Simulation summary

| formula | space group | functional | N(E_F) [per eV per atom] |
|---|---|---|---|
| BaAuGe2 | Cmcm | DFT-r2SCAN | 0.26 |
| Ag2 La1 Sr1 | Fm-3m | DFT-r2SCAN | 0.80 |
| AcMgZn2In | I-4m2 | DFT-r2SCAN | 0.48 |
| Al2 Co1 Ti6 | P-62m | DFT-r2SCAN | 1.01 |
| As4 La1 Th3 | Cmmm | r2SCAN+rVV10 | 0.51 |
| ordered Hf0.25Zr0.75Sb | P3m1 | DFT-r2SCAN | 0.40 |
| S1 Te1 V1 | C2/m | r2SCAN+rVV10 | 0.40 |
| Bi2 Rh1 Y6 | P-62m | r2SCAN+rVV10 | 0.51 |
| Nb12RuAl3 | Pmmm | DFT-r2SCAN | 0.91 |
| Ir4 La3 Sn13 | Pm-3n | DFT-r2SCAN | 0.35 |
| Ir3 Ti5 | P63/mcm | DFT-r2SCAN | 1.08 |
| Hg1 Mn4 Pa1 S8 | R3m | DFT-r2SCAN | 0.30 |
| Cu1 Pd6 Ti1 | P4/mmm | DFT-r2SCAN | 0.77 |
| Al1 La2 Ni4 Si3 | P-4m2 | DFT-r2SCAN | 0.68 |
| Au1 Ba1 Si3 Y1 | Fmmm | DFT-r2SCAN | 0.41 |
| Y3Au2Zn4 | C2/m | DFT-r2SCAN | 0.62 |
| Ag6 Cl12 Tc1 | R-3 | r2SCAN+rVV10 | 0.27 |
| TaRhZn | P63/mmc | DFT-r2SCAN | 0.63 |
| Sc4HfN5 | Immm | DFT-r2SCAN | 0.13 |
| Ca4 In1 P2 Sn1 | Amm2 | r2SCAN+rVV10 | 0.26 |
| Pd6 V1 Zn1 | P4/mmm | DFT-r2SCAN | 0.59 |
| Cr1 Ir1 | Cmmm | DFT-r2SCAN | 0.57 |
| Ru3 Y3 Zn8 | Immm | DFT-r2SCAN | 0.47 |
| ScMg2Cu9 | R-3m | DFT-r2SCAN | 0.45 |